Calculated properties

* In<sub>3</sub>GaTe<sub>2</sub>Se<sub>2</sub> in #156: PBE+D3(BJ) bulk modulus B 26 GPa
* Al<sub>4</sub>P<sub>3</sub>Sb in #8: r2SCAN lowest zone-centre optic mode frequency (negative when imaginary) 76.70 1/cm
* MoCrNi2 in P4/mmm: SevenNet-0 (machine-learned potential) G<sub>H</sub> 76.38 GPa, Young's modulus (Voigt–Reuss–Hill average) 209.3 GPa, elastic constant C<sub>11</sub> 420.3 GPa, elastic constant C<sub>12</sub> 178.4 GPa, elastic constant C<sub>13</sub> 220.0 GPa, elastic constant C<sub>33</sub> 346.6 GPa
* KCrBr<sub>3</sub> in #221: PBEsol mass density 3.975 g/cm3, average nearest-neighbour interatomic distance 2.799 Å, lattice parameter a 5.170 Å, mean distance between the bromine site and the 2 closest atoms 2.585 Å